Relaxed structures from a DFT study of Ti substituting for Hf at the (110) twin boundary in monoclinic HfO2

They can include metastable forms and reference structures, such as a clean host or a free molecule. Learned potentials proposed many of the starting structures, and made any amorphous part.

A periodic cell (107 Hf, 216 O and 1 Ti atoms), relaxed in r2SCAN:
324
Lattice="9.7484 7.2311 0 -6.1364 7.2311 0 0 0 32.7046" pbc="T T T"
O -2.259 8.068 0.013
O 3.036 8.068 0.013
O 8.331 8.068 0.013
Hf -3.905 6.67 0.09
Hf 1.39 6.67 0.09
Hf 6.685 6.67 0.09
O 1.187 1.124 0.367
O 0.346 8.355 0.367
O 5.641 8.355 0.367
O -0.103 6.229 1.726
O 5.191 6.229 1.725
O 4.35 13.46 1.725
Hf -0.417 0.763 1.833
O -2.763 6.294 1.751
O 2.532 6.294 1.752
O 7.827 6.294 1.751
Hf -1.259 7.994 1.833
Hf 4.036 7.994 1.834
O 2.322 3.217 1.886
O 1.481 10.448 1.886
O 6.776 10.449 1.887
O -0.291 2.838 2.093
Hf -1.374 4.563 2.054
Hf 3.92 4.563 2.053
O -1.133 10.068 2.093
O 4.162 10.068 2.093
Hf 3.079 11.794 2.053
O 1.188 1.021 3.242
O 0.346 8.252 3.242
O 5.641 8.252 3.241
Hf -3.969 6.5 3.465
Hf 1.326 6.5 3.467
Hf 6.62 6.5 3.465
Hf 1.292 3.031 3.626
Hf 0.451 10.262 3.626
Hf 5.746 10.262 3.626
O -2.269 7.794 3.669
O 3.025 7.794 3.67
O 8.32 7.795 3.668
O 0.079 4.764 3.815
O 5.374 4.763 3.814
O 4.533 11.995 3.814
O -2.55 4.747 3.853
O 2.744 4.746 3.852
O 1.903 11.977 3.852
O -0.089 2.568 5.311
O 2.559 2.617 5.278
O -0.93 9.798 5.312
O 1.718 9.847 5.277
O 4.365 9.798 5.312
O 7.012 9.848 5.278
Hf -1.294 4.333 5.529
Hf 4.001 4.333 5.528
O -3.882 6.863 5.466
O 1.412 6.862 5.47
O 6.708 6.864 5.467
Hf 3.16 11.564 5.527
Hf -2.188 8.123 5.693
Hf 3.106 8.123 5.695
Hf 8.401 8.124 5.692
O -1.241 6.344 5.963
O 4.055 6.344 5.957
O 3.213 13.575 5.958
O 0.424 4.581 6.778
O 5.72 4.581 6.775
O 4.879 11.812 6.775
Hf 1.355 2.794 7.048
Hf 0.513 10.025 7.047
Hf 5.807 10.024 7.049
Hf -4.837 6.587 7.244
Hf 0.458 6.587 7.249
Hf 5.751 6.588 7.244
O -2.22 4.028 7.32
O 3.074 4.031 7.32
O 2.235 11.257 7.318
O 0.086 1.123 7.442
O -0.756 8.353 7.446
O 4.536 8.353 7.447
O -3.404 8.308 7.486
O 1.89 8.305 7.489
O 7.186 8.31 7.485
O -0.918 6.107 8.946
O 4.372 6.106 8.937
O -3.565 6.152 8.895
O 1.72 6.152 8.908
O 7.024 6.153 8.891
O 3.536 13.339 8.936
O 1.389 3.197 9.062
Hf -2.133 7.872 9.139
Hf 3.153 7.869 9.148
Hf 8.459 7.873 9.136
O 0.546 10.429 9.059
O 5.84 10.43 9.062
Hf -2.185 4.433 9.333
Hf 3.105 4.435 9.333
Hf 2.27 11.666 9.33
O -1.254 2.647 9.606
O -2.103 9.876 9.608
O 3.189 9.874 9.611
O 0.408 0.882 10.429
O -0.437 8.113 10.433
O 4.85 8.111 10.426
Hf -4.774 6.335 10.692
Hf 0.502 6.335 10.711
Hf 5.811 6.336 10.686
Hf -0.375 10.129 10.847
Hf 0.467 2.894 10.853
O -3.075 7.585 10.92
O 2.187 7.586 10.928
O 7.498 7.605 10.908
Hf 4.918 10.123 10.854
O -3.382 4.617 11.104
O 1.899 4.618 11.105
O -0.74 4.66 11.067
O 4.556 4.656 11.064
O 1.067 11.852 11.093
O 3.718 11.89 11.063
O 1.723 2.475 12.516
O 0.882 9.719 12.505
O 6.175 9.705 12.515
O -0.906 2.484 12.58
O -1.747 9.686 12.575
O 3.541 9.694 12.562
Hf 3.178 4.194 12.747
O -4.672 6.654 12.717
O 5.9 6.661 12.707
Hf 2.331 11.433 12.747
Hf -2.108 4.22 12.757
O 0.554 6.658 12.785
Hf -2.973 7.954 12.923
Hf 2.298 7.964 12.924
Hf 7.596 7.967 12.912
O 3.272 6.205 13.124
O 2.446 13.447 13.121
O -1.986 6.212 13.168
Hf 0.541 2.691 14.314
O 4.756 4.386 14.273
O -0.5 4.472 14.258
Hf -0.293 9.871 14.311
Hf 4.997 9.892 14.31
O 3.918 11.623 14.269
O -3.142 3.995 14.477
O 2.153 3.996 14.474
Ti -0.427 6.453 14.501
Hf 4.883 6.451 14.532
O 1.291 11.252 14.474
Hf 4.051 13.7 14.534
O -0.712 1.001 14.644
O -4.178 8.182 14.63
O -1.505 8.159 14.639
O 1.107 8.223 14.601
O 3.735 8.221 14.64
O 6.393 8.165 14.622
O -1.996 6.077 15.962
O 3.26 6.1 15.995
O 2.448 13.338 16.007
O 0.516 6.413 16.224
Hf 2.213 7.79 16.242
O -4.676 6.354 16.334
O 5.885 6.376 16.345
Hf -3.019 7.759 16.268
Hf 7.533 7.788 16.279
O 0.996 2.787 16.36
Hf -2.653 4.183 16.437
Hf 2.655 4.165 16.425
O 0.168 10.005 16.367
O 5.451 10.002 16.363
Hf 1.806 11.404 16.434
O -1.605 2.494 16.699
O -2.43 9.711 16.68
O 2.847 9.715 16.703
O -3.797 4.547 18.1
O -1.166 4.607 18.063
O 1.492 4.574 18.068
O 4.135 4.607 18.063
O 0.66 11.785 18.094
O 3.296 11.837 18.07
Hf -0.009 2.846 18.166
O -3.595 7.629 18.22
O 1.688 7.604 18.195
O 6.985 7.641 18.233
Hf -0.846 10.079 18.169
Hf 4.446 10.071 18.172
O -0.145 0.768 18.414
Hf -5.186 6.277 18.384
Hf 0.086 6.277 18.354
Hf 5.4 6.279 18.393
O -0.993 8 18.402
O 4.308 7.998 18.435
O -1.612 2.59 19.583
O -2.46 9.822 19.571
O 2.827 9.812 19.571
Hf -2.595 4.339 19.807
Hf 2.695 4.345 19.792
Hf 1.862 11.571 19.802
Hf 2.721 7.803 19.947
O 1.004 3.049 19.994
Hf -2.567 7.813 19.96
Hf 8.026 7.811 19.965
O 0.159 10.272 20.003
O 5.452 10.273 20.009
O -1.351 6.083 20.134
O 3.939 6.075 20.15
O 3.103 13.311 20.149
O -4.017 6.098 20.188
O 1.267 6.099 20.169
O 6.574 6.094 20.191
O -0.339 1.044 21.646
O -3.83 8.227 21.611
O 1.463 8.221 21.608
O 6.759 8.226 21.614
O -1.183 8.274 21.641
O 4.108 8.271 21.642
O -2.689 3.98 21.806
O 2.609 3.983 21.796
O 1.77 11.207 21.803
Hf -5.272 6.508 21.862
Hf 0.023 6.509 21.853
Hf 5.315 6.509 21.863
Hf 0.919 2.72 22.023
Hf 0.076 9.947 22.026
Hf 5.368 9.945 22.029
O -0.034 4.497 22.283
O 5.265 4.497 22.291
O 4.422 11.728 22.293
O -1.696 6.26 23.103
O 3.599 6.259 23.11
O 2.757 13.491 23.108
Hf -2.624 8.046 23.381
Hf 2.669 8.046 23.377
Hf 7.965 8.048 23.384
Hf -1.727 4.255 23.578
Hf 3.567 4.253 23.574
O 0.948 6.811 23.649
Hf 2.726 11.485 23.578
O -4.346 6.814 23.653
O 6.243 6.814 23.654
O -0.512 2.489 23.775
O 2.133 2.535 23.816
O -1.355 9.718 23.776
O 3.94 9.717 23.776
O 1.293 9.763 23.82
O 6.588 9.764 23.823
O -2.997 4.691 25.229
O 2.297 4.689 25.228
O 1.455 11.921 25.229
O -0.35 4.737 25.27
O 4.945 4.736 25.271
O 4.104 11.967 25.272
O -2.653 7.64 25.393
O 2.642 7.64 25.392
O 7.937 7.64 25.395
Hf 0.865 2.97 25.471
Hf 0.023 10.201 25.472
Hf 5.318 10.201 25.473
Hf -4.374 6.407 25.666
Hf 0.921 6.408 25.663
Hf 6.215 6.407 25.666
O 0.834 0.965 25.941
O -0.008 8.195 25.94
O 5.287 8.195 25.942
O -0.835 2.726 26.752
O -1.677 9.956 26.752
O 3.617 9.956 26.752
Hf -1.78 4.507 27.023
Hf 3.514 4.506 27.021
Hf 2.673 11.738 27.023
O 1.819 3.248 27.249
Hf -1.727 7.946 27.186
Hf 3.567 7.946 27.184
Hf 8.863 7.947 27.186
O 0.977 10.48 27.249
O 6.272 10.48 27.25
O -3.168 6.231 27.437
O -0.522 6.181 27.403
O 2.127 6.23 27.436
O 4.773 6.181 27.403
O 7.422 6.23 27.438
O 3.932 13.413 27.403
O 0.488 1.149 28.9
O -2.983 8.362 28.861
O -0.354 8.38 28.899
O 2.311 8.362 28.861
O 4.941 8.38 28.899
O 7.606 8.363 28.861
O -1.855 4.173 29.045
O 3.439 4.173 29.045
O 2.598 11.404 29.045
Hf -4.435 6.646 29.089
Hf 0.86 6.646 29.088
Hf 6.154 6.646 29.088
Hf 1.738 2.882 29.251
Hf 0.896 10.113 29.251
Hf 6.191 10.113 29.252
O 0.761 4.636 29.477
O 6.056 4.636 29.477
O 5.215 11.867 29.477
O -0.728 6.449 30.61
O 4.567 6.449 30.611
O 3.726 13.681 30.611
Hf -1.803 8.178 30.658
Hf 3.492 8.178 30.658
Hf 8.787 8.178 30.659
O -3.407 6.838 30.829
O 1.888 6.838 30.829
O 7.183 6.838 30.829
Hf -0.846 4.378 30.881
Hf 4.449 4.378 30.881
Hf 3.608 11.609 30.881
O 0.311 2.612 30.992
O 2.946 2.678 30.968
O -0.531 9.843 30.992
O 4.764 9.843 30.992
O 2.104 9.909 30.968
O 7.399 9.909 30.968
O 0.757 4.741 32.35
O 6.052 4.741 32.351
O 5.211 11.972 32.351
Hf 1.804 3.057 32.629
Hf 0.963 10.288 32.629
Hf 6.258 10.288 32.629
O -1.848 4.462 32.7
O 3.446 4.462 32.7
O 2.605 11.693 32.7

A periodic cell (107 Hf, 216 O and 1 Ti atoms), relaxed in r2SCAN:
324
Lattice="9.7484 7.2311 0 -6.1364 7.2311 0 0 0 32.7046" pbc="T T T"
O 0.778 4.695 0.979
O 6.073 4.695 0.979
O 5.232 11.926 0.979
Hf 1.758 2.944 1.203
Hf 0.916 10.175 1.204
Hf 6.211 10.175 1.202
O -1.838 4.239 1.404
O 3.458 4.239 1.405
Hf -4.41 6.705 1.364
Hf 0.884 6.706 1.363
Hf 6.18 6.705 1.363
O 2.617 11.47 1.406
O 0.513 1.206 1.55
O -2.958 8.421 1.589
O -0.329 8.438 1.55
O 2.337 8.421 1.589
O 4.966 8.437 1.55
O 7.631 8.421 1.588
O -0.497 6.242 3.047
O 4.798 6.242 3.048
O -3.144 6.291 3.015
O 2.152 6.291 3.014
O 7.446 6.291 3.014
O 3.957 13.473 3.048
O 1.847 3.307 3.203
O 1.005 10.539 3.204
O 6.3 10.538 3.203
Hf -1.702 8.007 3.267
Hf 3.594 8.007 3.264
Hf 8.889 8.007 3.264
Hf -1.754 4.567 3.429
Hf 3.54 4.567 3.429
Hf 2.699 11.799 3.43
O -0.807 2.787 3.694
O -1.649 10.018 3.696
O 3.646 10.018 3.697
O 0.861 1.025 4.509
O 0.021 8.256 4.507
O 5.315 8.256 4.509
Hf -4.347 6.469 4.787
Hf 0.947 6.468 4.784
Hf 6.242 6.467 4.784
Hf 0.892 3.031 4.98
Hf 0.051 10.261 4.981
Hf 5.346 10.262 4.979
O -2.625 7.7 5.059
O 2.672 7.699 5.057
O 7.965 7.699 5.056
O -2.97 4.751 5.222
O -0.323 4.797 5.176
O 2.325 4.751 5.223
O 4.972 4.797 5.179
O 1.484 11.983 5.224
O 4.131 12.028 5.18
O 2.165 2.593 6.629
O 1.324 9.824 6.629
O 6.618 9.825 6.63
O -0.484 2.546 6.672
O -1.324 9.775 6.676
O 3.97 9.779 6.678
O -4.32 6.877 6.8
O 0.975 6.88 6.794
O 6.27 6.879 6.796
Hf -1.698 4.315 6.874
Hf 3.597 4.312 6.875
Hf 2.756 11.547 6.877
Hf -2.597 8.107 7.075
Hf 2.699 8.107 7.069
Hf 7.996 8.109 7.067
O -1.668 6.319 7.342
O 2.785 13.552 7.35
O 3.622 6.316 7.352
O 0.012 4.56 8.139
O 5.305 4.559 8.142
O 4.46 11.793 8.155
Hf 0.951 2.778 8.423
Hf 0.106 10.005 8.426
Hf 5.402 10.009 8.422
Hf -5.241 6.572 8.595
Hf 0.053 6.567 8.587
Hf 5.353 6.564 8.586
O -2.651 4.035 8.652
O 2.657 4.02 8.657
O 1.807 11.258 8.653
O -0.309 1.107 8.805
O -3.801 8.283 8.845
O -1.159 8.331 8.812
O 1.493 8.286 8.84
O 4.147 8.328 8.806
O 6.792 8.286 8.84
O 1.323 6.142 10.246
O -1.318 6.108 10.286
O 3.985 6.115 10.315
O 6.611 6.147 10.255
O -3.983 6.175 10.287
O 3.135 13.365 10.3
O 1.009 3.134 10.442
O 0.167 10.364 10.443
O 5.47 10.352 10.442
Hf -2.525 7.857 10.507
Hf 2.773 7.863 10.484
Hf 8.064 7.868 10.484
Hf -2.571 4.4 10.657
Hf 2.727 4.396 10.66
Hf 1.889 11.636 10.654
O -1.6 2.649 10.885
O -2.464 9.859 10.9
O 2.852 9.873 10.882
O -0.879 8.072 11.897
O -0.064 0.85 11.99
Hf 0.141 6.33 12.04
O 4.372 8.063 11.991
Hf -5.151 6.341 12.081
Hf 5.429 6.318 12.054
O 1.759 7.653 12.22
O 7.043 7.658 12.221
Hf 0.011 2.919 12.278
O -3.478 7.617 12.32
Hf -0.825 10.103 12.275
Hf 4.47 10.133 12.277
O -3.772 4.6 12.375
O 1.536 4.608 12.381
O 4.164 4.63 12.42
O -1.145 4.687 12.412
O 0.689 11.835 12.372
O 3.326 11.904 12.392
O -1.603 2.547 13.744
O 2.864 9.766 13.748
O -2.475 9.632 13.757
Hf -2.635 4.241 14.038
Hf 2.685 4.158 14.036
Hf 1.825 11.456 14.031
O 0.988 2.857 14.091
O -4.694 6.46 14.115
O 0.531 6.491 14.093
O 5.869 6.453 14.106
O 0.166 10.044 14.087
O 5.483 10.048 14.089
Ti -3.107 7.788 14.189
Hf 2.219 7.83 14.183
Hf 7.515 7.851 14.184
O -2.099 6.26 14.438
O 2.436 13.401 14.439
O 3.245 6.139 14.456
O -0.729 1.05 15.811
O -4.18 8.224 15.765
O 1.081 8.229 15.845
O 6.375 8.228 15.843
O -1.58 8.286 15.844
O 3.717 8.272 15.811
Hf -0.439 6.545 15.92
Hf 4.862 6.508 15.914
Hf 4.038 13.754 15.912
O -3.221 4.123 15.981
O 2.09 4.098 15.982
O 1.246 11.336 15.979
Hf 0.515 2.734 16.117
O -0.618 4.443 16.093
O 4.693 4.424 16.123
Hf -0.322 9.946 16.137
Hf 4.974 9.952 16.134
O 3.861 11.668 16.137
O -2.023 6.264 17.334
O 3.274 6.262 17.339
O 2.435 13.5 17.332
Hf -3.006 8.025 17.511
Hf 2.287 8.013 17.548
Hf 7.581 8.013 17.547
Hf -2.149 4.259 17.701
Hf 3.147 4.252 17.705
O -4.699 6.727 17.725
O 0.593 6.702 17.74
O 5.89 6.7 17.741
Hf 2.308 11.489 17.701
O -0.93 2.537 17.88
O 1.698 2.525 17.911
O -1.77 9.768 17.901
O 0.862 9.77 17.932
O 3.525 9.757 17.886
O 6.154 9.773 17.925
O -3.406 4.67 19.353
O -0.757 4.715 19.385
O 1.887 4.659 19.353
O 4.537 4.718 19.392
O 1.05 11.901 19.357
O 3.701 11.95 19.382
O -3.101 7.66 19.532
O 2.187 7.655 19.547
O 7.48 7.663 19.547
Hf 0.448 2.949 19.599
Hf -0.393 10.185 19.607
Hf 4.901 10.184 19.604
Hf -4.787 6.398 19.758
Hf 0.498 6.39 19.769
Hf 5.795 6.391 19.769
O 0.388 0.938 20.019
O -0.449 8.17 20.027
O 4.84 8.169 20.023
O -1.265 2.703 20.849
O -2.108 9.935 20.855
O 3.186 9.936 20.85
Hf -2.197 4.489 21.122
Hf 3.096 4.489 21.124
Hf 2.257 11.723 21.124
Hf -2.147 7.928 21.308
Hf 3.151 7.928 21.319
Hf 8.447 7.928 21.319
O 1.377 3.249 21.392
O 0.538 10.486 21.396
O 5.832 10.483 21.392
O -0.93 6.162 21.515
O 4.365 6.164 21.52
O 3.526 13.396 21.514
O -3.578 6.209 21.553
O 1.717 6.205 21.559
O 7.014 6.208 21.56
O 0.077 1.179 23.01
O -3.412 8.362 22.967
O -0.764 8.41 23.011
O 1.883 8.363 22.969
O 4.531 8.411 23.011
O 7.178 8.364 22.97
O -2.228 4.086 23.134
O 3.067 4.085 23.136
O 2.227 11.316 23.136
Hf -4.844 6.644 23.21
Hf 0.449 6.644 23.213
Hf 5.745 6.644 23.214
Hf 1.347 2.849 23.406
Hf 0.506 10.08 23.407
Hf 5.801 10.081 23.407
O 0.418 4.637 23.678
O 5.713 4.638 23.68
O 4.872 11.869 23.677
O -1.248 6.399 24.494
O 4.047 6.4 24.494
O 3.206 13.631 24.492
Hf -2.195 8.18 24.76
Hf 3.1 8.18 24.763
Hf 8.396 8.18 24.763
Hf -1.299 4.389 24.926
Hf 3.995 4.389 24.926
Hf 3.154 11.621 24.926
O -3.889 6.921 24.988
O 1.406 6.921 24.989
O 6.701 6.921 24.99
O -0.094 2.623 25.142
O -0.935 9.855 25.143
O 4.36 9.855 25.143
O 2.555 2.672 25.176
O 1.714 9.903 25.177
O 7.008 9.904 25.176
O -2.555 4.805 26.601
O 0.075 4.822 26.638
O 2.74 4.805 26.601
O 5.37 4.823 26.639
O 1.899 12.036 26.601
O 4.529 12.054 26.638
Hf 1.289 3.088 26.828
O -2.269 7.846 26.784
O 3.025 7.847 26.785
O 8.321 7.847 26.785
Hf 0.447 10.319 26.829
Hf 5.742 10.32 26.829
Hf -3.97 6.556 26.991
Hf 1.324 6.555 26.992
Hf 6.619 6.555 26.992
O 1.19 1.078 27.215
O 0.348 8.309 27.215
O 5.643 8.309 27.215
O -0.298 2.892 28.349
O -1.139 10.123 28.349
O 4.156 10.123 28.349
Hf -1.374 4.62 28.397
Hf 3.921 4.62 28.398
Hf 3.08 11.852 28.398
Hf -0.417 0.82 28.621
O 2.318 3.279 28.567
Hf -1.259 8.051 28.62
Hf 4.036 8.051 28.621
O 1.477 10.51 28.567
O 6.772 10.51 28.567
O -0.102 6.285 28.731
O 5.193 6.286 28.731
O -2.762 6.351 28.708
O 2.532 6.351 28.708
O 7.827 6.351 28.708
O 4.352 13.517 28.731
O 1.185 1.183 30.09
O 0.344 8.414 30.09
O 5.639 8.414 30.09
Hf -3.903 6.731 30.369
Hf 1.391 6.731 30.369
Hf 6.686 6.731 30.369
O -2.262 8.138 30.437
O 3.032 8.139 30.437
O 8.327 8.138 30.437
Hf 1.822 3.111 30.533
O -1.827 4.51 30.455
O 3.468 4.509 30.455
Hf 0.981 10.342 30.533
Hf 6.275 10.342 30.533
O 2.627 11.74 30.455
O 0.778 4.796 30.808
O 6.073 4.796 30.808
O 5.231 12.028 30.808
O 0.329 2.673 32.167
O 2.964 2.736 32.194
O -0.513 9.904 32.167
O 4.782 9.904 32.168
O 2.123 9.968 32.195
O 7.418 9.967 32.194
Hf -0.826 4.438 32.274
Hf 4.468 4.438 32.275
O -3.378 6.888 32.329
O 1.918 6.888 32.329
O 7.213 6.887 32.329
Hf 3.627 11.669 32.275
O -0.696 6.513 32.53
O 4.599 6.513 32.53
Hf -1.783 8.237 32.495
Hf 3.512 8.237 32.495
Hf 8.807 8.237 32.495
O 3.757 13.744 32.531

A periodic cell (108 Hf and 216 O atoms), relaxed in r2SCAN:
324
Lattice="9.7484 7.2311 0 -6.1364 7.2311 0 0 0 32.7046" pbc="T T T"
O 0.772 4.692 0.977
O 6.066 4.693 0.977
O 5.225 11.924 0.977
Hf 1.752 2.941 1.197
Hf 0.91 10.172 1.197
Hf 6.205 10.172 1.197
O -1.845 4.238 1.4
O 3.45 4.238 1.4
Hf -4.416 6.703 1.358
Hf 0.879 6.703 1.358
Hf 6.174 6.703 1.358
O 2.609 11.469 1.4
O 0.506 1.204 1.546
O -0.335 8.435 1.546
O 4.96 8.435 1.546
O -2.965 8.42 1.585
O 2.33 8.42 1.585
O 7.625 8.42 1.585
O -0.504 6.24 3.042
O 4.791 6.24 3.042
O -3.15 6.288 3.009
O 2.145 6.288 3.009
O 7.44 6.288 3.009
O 3.949 13.471 3.042
O 1.841 3.304 3.198
O 0.999 10.535 3.198
O 6.294 10.535 3.198
Hf -1.709 8.006 3.259
Hf 3.586 8.006 3.259
Hf 8.881 8.006 3.259
Hf -1.762 4.565 3.423
Hf 3.533 4.565 3.423
Hf 2.691 11.797 3.423
O -0.814 2.785 3.688
O -1.655 10.017 3.688
O 3.64 10.017 3.688
O 0.851 1.023 4.505
O 0.009 8.254 4.505
O 5.304 8.254 4.505
Hf -4.357 6.466 4.778
Hf 0.938 6.466 4.778
Hf 6.233 6.466 4.778
Hf 0.883 3.029 4.973
O -2.636 7.701 5.049
O 2.659 7.701 5.049
O 7.954 7.701 5.049
Hf 0.042 10.26 4.973
Hf 5.337 10.26 4.973
O -2.979 4.75 5.216
O 2.316 4.75 5.216
O -0.331 4.795 5.173
O 4.964 4.795 5.173
O 1.475 11.981 5.216
O 4.123 12.026 5.173
O 2.154 2.592 6.624
O 1.313 9.823 6.624
O 6.607 9.823 6.624
O -0.494 2.547 6.667
O -1.336 9.778 6.667
O 3.959 9.778 6.667
O -4.326 6.872 6.79
O 0.969 6.872 6.79
O 6.264 6.872 6.79
Hf -1.709 4.313 6.867
Hf 3.586 4.313 6.867
Hf 2.745 11.544 6.867
Hf -2.605 8.107 7.061
Hf 2.69 8.107 7.061
Hf 7.985 8.107 7.061
O -1.676 6.319 7.335
O 3.619 6.319 7.335
O 2.777 13.55 7.335
O -0.011 4.556 8.15
O 5.284 4.556 8.15
O 4.443 11.787 8.15
Hf 0.937 2.776 8.416
Hf 0.096 10.007 8.416
Hf 5.39 10.007 8.416
O -2.665 4.037 8.642
O 2.63 4.037 8.642
Hf -5.252 6.567 8.58
Hf 0.043 6.567 8.58
Hf 5.337 6.567 8.58
O 1.788 11.269 8.642
O -0.321 1.101 8.797
O -3.812 8.284 8.83
O -1.163 8.332 8.797
O 1.483 8.284 8.83
O 4.132 8.332 8.797
O 6.778 8.284 8.83
O -1.331 6.136 10.293
O 3.963 6.136 10.293
O -3.996 6.152 10.254
O 1.299 6.152 10.254
O 6.594 6.152 10.254
O 3.122 13.367 10.293
O 1.018 3.105 10.439
O 0.177 10.336 10.439
O 5.472 10.336 10.439
Hf -2.545 7.869 10.481
Hf 2.75 7.869 10.481
Hf 8.045 7.87 10.481
Hf -2.578 4.401 10.643
Hf 2.717 4.401 10.643
Hf 1.876 11.632 10.643
O -1.598 2.649 10.864
O -2.44 9.88 10.864
O 2.855 9.88 10.864
O -0.125 0.831 12.012
Hf -5.176 6.337 12.05
Hf 0.119 6.337 12.05
Hf 5.414 6.337 12.05
O -0.967 8.062 12.012
O 4.328 8.062 12.012
O -3.583 7.69 12.215
O 1.712 7.69 12.215
O 7.007 7.69 12.215
Hf 0.007 2.905 12.272
Hf -0.835 10.136 12.272
Hf 4.46 10.136 12.272
O -3.784 4.608 12.357
O 1.511 4.608 12.357
O -1.149 4.67 12.38
O 4.146 4.67 12.38
O 0.669 11.839 12.357
O 3.305 11.901 12.38
O -1.595 2.547 13.742
O -2.437 9.778 13.742
O 2.858 9.778 13.742
Hf -2.642 4.231 14.017
Hf 2.653 4.231 14.017
Hf 1.811 11.462 14.017
O 1.012 2.822 14.086
O -4.708 6.442 14.105
O 0.587 6.442 14.105
O 5.882 6.442 14.105
O 0.171 10.053 14.086
O 5.466 10.053 14.086
Hf -3.066 7.848 14.176
Hf 2.229 7.848 14.176
Hf 7.524 7.848 14.177
O -2.02 6.164 14.451
O 3.275 6.164 14.451
O 2.433 13.395 14.451
O -0.731 1.054 15.813
O -4.208 8.223 15.837
O 1.087 8.223 15.837
O 6.382 8.223 15.837
O -1.572 8.285 15.813
O 3.723 8.285 15.813
Hf -0.417 6.521 15.92
Hf 4.878 6.52 15.92
Hf 4.036 13.752 15.92
O -3.168 4.077 15.977
O 2.127 4.077 15.977
O 1.285 11.309 15.977
Hf 0.537 2.722 16.14
Hf -0.304 9.953 16.14
Hf 4.99 9.953 16.141
O -0.552 4.445 16.174
O 4.742 4.445 16.174
O 3.901 11.676 16.174
O -2.02 6.264 17.33
O 3.275 6.264 17.33
O 2.433 13.496 17.33
Hf -3.001 8.016 17.549
Hf 2.294 8.016 17.549
Hf 7.589 8.016 17.549
Hf -2.128 4.254 17.711
Hf 3.166 4.254 17.711
Hf 2.325 11.485 17.711
O -4.699 6.718 17.752
O 0.596 6.718 17.752
O 5.891 6.718 17.752
O -0.915 2.521 17.898
O 1.716 2.537 17.937
O -1.756 9.753 17.898
O 0.874 9.768 17.937
O 3.539 9.753 17.898
O 6.169 9.768 17.937
O -3.394 4.668 19.361
O -0.745 4.716 19.395
O 1.901 4.668 19.361
O 4.549 4.716 19.395
O 1.059 11.9 19.361
O 3.708 11.947 19.395
Hf 0.459 2.951 19.611
O -3.091 7.654 19.551
O 2.204 7.654 19.551
O 7.499 7.654 19.551
Hf -0.382 10.182 19.611
Hf 4.913 10.182 19.611
Hf -4.782 6.391 19.775
Hf 0.513 6.391 19.775
Hf 5.807 6.391 19.775
O 0.405 0.94 20.039
O -0.437 8.171 20.039
O 4.858 8.171 20.039
O -1.258 2.703 20.858
O -2.1 9.934 20.858
O 3.195 9.934 20.858
Hf -2.188 4.491 21.13
Hf 3.107 4.491 21.13
Hf 2.266 11.722 21.13
Hf -2.133 7.928 21.325
Hf 3.162 7.928 21.325
Hf 8.457 7.928 21.325
O 1.387 3.255 21.401
O 0.545 10.486 21.401
O 5.84 10.486 21.401
O -0.919 6.162 21.524
O 4.376 6.162 21.524
O 3.535 13.393 21.524
O -3.565 6.207 21.568
O 1.729 6.207 21.568
O 7.024 6.207 21.568
O 0.086 1.179 23.018
O -3.403 8.365 22.975
O -0.755 8.41 23.018
O 1.892 8.365 22.975
O 4.54 8.41 23.018
O 7.186 8.365 22.975
O -2.219 4.085 23.142
O 3.076 4.085 23.142
O 2.235 11.316 23.142
Hf -4.836 6.644 23.219
Hf 0.459 6.644 23.219
Hf 5.754 6.644 23.219
Hf 1.356 2.85 23.413
Hf 0.514 10.081 23.413
Hf 5.809 10.081 23.413
O 0.426 4.638 23.685
O 5.721 4.637 23.685
O 4.88 11.869 23.685
O -1.238 6.4 24.502
O 4.057 6.4 24.502
O 3.215 13.632 24.502
Hf -2.186 8.18 24.768
Hf 3.108 8.18 24.768
Hf 8.403 8.18 24.768
Hf -1.292 4.39 24.932
Hf 4.003 4.389 24.932
Hf 3.162 11.621 24.932
O -3.879 6.919 24.993
O 1.416 6.919 24.993
O 6.711 6.919 24.993
O -0.087 2.624 25.148
O -0.928 9.855 25.148
O 4.367 9.855 25.148
O 2.562 2.672 25.182
O 1.721 9.903 25.182
O 7.016 9.903 25.182
O -2.548 4.804 26.606
O 0.082 4.82 26.644
O 2.747 4.804 26.606
O 5.377 4.82 26.644
O 1.905 12.035 26.606
O 4.536 12.052 26.644
Hf 1.296 3.087 26.832
O -2.268 7.852 26.791
O 3.027 7.852 26.791
O 8.322 7.852 26.791
Hf 0.454 10.318 26.832
Hf 5.749 10.318 26.832
Hf -3.967 6.556 26.994
Hf 1.328 6.556 26.994
Hf 6.623 6.556 26.994
O 1.19 1.077 27.215
O 0.349 8.308 27.215
O 5.643 8.308 27.215
O -0.283 2.895 28.364
Hf -1.368 4.619 28.402
Hf 3.927 4.619 28.402
O -1.124 10.126 28.364
O 4.171 10.126 28.364
Hf 3.085 11.851 28.402
Hf -0.414 0.82 28.623
O 2.334 3.267 28.567
Hf -1.256 8.052 28.623
Hf 4.039 8.052 28.623
O 1.492 10.498 28.567
O 6.787 10.498 28.567
O -2.76 6.349 28.708
O -0.1 6.287 28.732
O 2.535 6.349 28.708
O 5.194 6.287 28.732
O 7.83 6.349 28.708
O 4.353 13.518 28.732
O 1.188 1.179 30.093
O 0.346 8.41 30.093
O 5.641 8.41 30.093
Hf -3.902 6.726 30.368
Hf 1.393 6.726 30.368
Hf 6.688 6.726 30.368
O -2.261 8.134 30.438
O 3.034 8.134 30.438
O 8.329 8.134 30.438
Hf 1.816 3.109 30.528
O -1.837 4.515 30.457
O 3.458 4.515 30.457
Hf 0.975 10.34 30.528
Hf 6.27 10.34 30.528
O 2.617 11.746 30.457
O 0.77 4.793 30.803
O 6.065 4.793 30.803
O 5.224 12.025 30.803
O 0.323 2.671 32.164
O 2.958 2.733 32.189
O -0.519 9.902 32.164
O 4.776 9.902 32.164
O 2.117 9.964 32.189
O 7.412 9.964 32.189
Hf -0.832 4.436 32.272
Hf 4.462 4.436 32.272
O -3.378 6.881 32.328
O 1.917 6.881 32.328
O 7.212 6.881 32.328
Hf 3.621 11.667 32.272
O -0.698 6.512 32.527
O 4.596 6.512 32.527
Hf -1.787 8.235 32.493
Hf 3.508 8.235 32.493
Hf 8.803 8.235 32.493
O 3.755 13.743 32.527
